DFT results

We ran PET-OMat-S (machine-learned potential) on Pt3Ir2CuAl6 [Cmmm] and found that its frequency of the lowest Γ-point optical mode (negative values denote imaginary frequencies) is 61.53 1/cm.

We ran GAM on CsMnBr₃ [#221] and found that its total magnetic moment per atom is 0.00 μ_B/atom.

We ran PET-OMAD-S+D3(BJ) (machine-learned potential) on ZrPt₂SSe₅ [#8] (remark: doubtful: it relaxed to a cell whose proportions differ from the given one's by over 8%; without LO-TO splitting) and found that its highest phonon wavenumber at q = 0 (without LO–TO splitting) is 329 1/cm.

We ran vdW-DF-C09 on BaMgTe2 [P4/mmm] and found that its C44 is 13.20 GPa, its Poisson's ratio (Hill) is 0.272, its longitudinal sound velocity vl (polycrystalline) is 3.719 km/s, its S-wave velocity of the polycrystalline material is 2.083 km/s and its Debye temperature derived from elastic moduli is 209.4 K.

We ran r²SCAN on LaNiCuSi2 [P4/nmm] (+0.5% biaxial strain in the (001) plane) and found that its strain perpendicular to the (001) plane is -0.461 %.

We ran LAK on ferroelectric LiTaO₃ and found that its effective mass of electrons is 1.05 m_0.

We ran SOGGA11 on stannite Cu₂ZnGeS₄ and found that its enthalpy of formation is -0.28 eV/atom.

We ran TM on Pt3Si [C2/m] (-2% biaxial strain in the (100) plane) and found that its N(E) within ~0.2 eV of EF is 0.238 states/eV per atom.

When PdO₂F₅ [#1] (at 1 GPa) is calculated with rev-vdW-DF2 (remark: doubtful), the n at 589 nm is 1.708 and the extinction coefficient at 589 nm is 1.585.

We ran PBEsol on Zr₃Si₂GeN₈ [#8] (at 10 GPa) and found that its harmonic mean of the directional hole effective masses is 0.930 m_0.

When Fe₆GaGe [#187] is calculated with PBEsol (remark: doubtful: two programs disagree under PBEsol), the n at 589 nm is 3.094, the extinction coefficient at 589 nm is 3.773 and the extinction coefficient at 193 nm is 2.275.

We ran MACE-MPA-0 (machine-learned potential) on Au₅Si₃ [#123] (remark: without LO-TO splitting) and found that its highest phonon wavenumber at q = 0 (without LO–TO splitting) is 223 1/cm.